compound  symmetry  theory  remark  mixing enthalpy with respect to Cmmm Hf$_5$Pd and Cmmm Hf$_5$Ni [meV per atom]
monoclinic Hf$_{10}$NiPd  No. 12  LDA  doubtful: it includes the strain energy of another functional's geometry  8.586